Computed values

BiAgF₄ (P4/mmm) was studied in SCAN, where its computed bandgap energy equals 2.1 eV. Within PET-OMat-S (machine-learned potential), AgCuIn2Te4 (I-42m) is found to have a lowest ω_opt(Γ) (< 0 if imaginary) of 36.31 1/cm. Within WC, ordered GaP₀.₆As₀.₄(100) (C2) (17.5 Å thick layer) is found to have a valence band maximum below the vacuum level of 4.8 eV. The point defect V_P× (next to 4 Ga) in Ga₃In₂P₃S₃ (Pm) (33-atom cell, chemical potentials of the pure elements) was studied in r2SCAN meta-GGA, where its defect formation energy equals 3.8 eV. Al₂GaInP₄ (P-4m2) was studied in HSE06 hybrid DFT, where its computed maximum gap around the Fermi energy equals 2.212 eV and its computed HOMO-LUMO gap equals 2.212 eV. Within r²SCAN+D3(BJ), CuAu₈(001) (I4/mmm) (5.9 Å thick layer) (remark: doubtful: it includes the strain energy of another functional's geometry) is found to have a surface energy σ of 1.5 J/m^2. KCaBr3 (R-3) was studied in TM, where its computed bandgap energy equals 4.8 eV. Cu₂AgLiBa₂As₄ (P-4m2) was studied in PBEsol+D3(BJ), where its DOS near E_F (about ±0.4 eV) equals 0.379 states/eV per atom. Within DFT (PBEsol), RhSc₄Mg₃ (P4/mmm) is found to have a DOS near E_F (about ±0.2 eV) of 0.991 states/eV per atom, a G_Hill of 22.00 GPa, a Young's modulus (Voigt–Reuss–Hill average) of 58.47 GPa, a single-crystal elastic constant C11 of 86.87 GPa, a single-crystal elastic constant C12 of 53.25 GPa and a single-crystal elastic constant C13 of 54.28 GPa. Zn₃CdS₂Te₂(11-20) (P3m1) (4.1 Å thick layer) was studied in r2SCAN meta-GGA, where its computed bandgap energy equals 2.9 eV. Within DD-RSH-CAM, elpasolite-type FeLiK₂F₆ (Fm-3m) is found to have a computed maximum gap around the Fermi energy of 11.47 eV, a computed HOMO-LUMO gap of 11.47 eV and a maximum atom-resolved spin moment of 4.491 μ_B. Fe5AlSi4 (P4/mmm) was studied in BEEF-vdW, where its DOS near E_F (about ±0.2 eV) equals 0.296 states/eV per atom.